First-principles data

- Ag4SiSe4 [Cm]: DFT (PBEsol) (remark: without LO-TO splitting) highest optical phonon frequency at Γ 392 cm-1
- Zr6N5 [C2/m]: DFT (PBEsol) E_f -1.81 eV/atom
- Hf3Zr2S9Se [P3m1], neutral sulfur vacancy (VS) (site 8 of 9), 45-atom cell: r²SCAN+rVV10 (remark: doubtful) total spin magnetic moment of the cell 0.000 Bohr magnetons, maximum local spin moment 0.000 Bohr magnetons
- HfPtPd2Te8 [P3m1], neutral Pd interstitial, 36-atom cell, from the pure elements: PET-MAD-S 1.6 (machine-learned potential) formation energy E_f -0.20 eV